LDA (CP2K, on a learned potential's structure) gives the Cu Σ13(320) GB with the atoms at its large-volume site and its small-volume site removed (2× supercell) a specific grain boundary resistance of 0.116 fΩ m².